r2SCAN run on CeN4Tb2Y (P2/m) finished: net magnetic moment excluding Tb 4f moments = 0.53 μB per formula unit, magnetisation without the terbium 4f contribution = 0.051 T, Fermi-level spin polarization in percent (Tb 4f moments excluded) = 71